Calculated properties

cubic CdF₂ | GW (G₀W₀@PBE) | computed band gap: 5.5 eV; vs experiment: band gap = 8.0 eV (approximate value)
TiTaSi₄(110) surface in C2/m, 6.8 Å slab | r²SCAN | density of states within about 0.2 eV of the Fermi level: 0.584 states/eV per atom
Ti3N2O3 in Cm | HSE | computed widest gap near the Fermi level: 2.840 eV | computed gap between filled and empty levels: 2.840 eV
WRuIr₂O₈ in Pmmm, neutral iridium monovacancy (site 2 of 2), 24-site supercell, all Δμ = 0 relative to the elemental phases | GGA-PBE | formation energy: 0.8 eV